formula & space group & case & functional & result \\
\hline
BeZnTe2 & I-42d, no. 122 & - & r2SCAN+rVV10 & E_form -0.49 eV atom⁻¹ \\
K2MnBAsO6 & P21 & neutral O vacancy, O-rich & r2SCAN+U & energy of formation 2.56 eV \\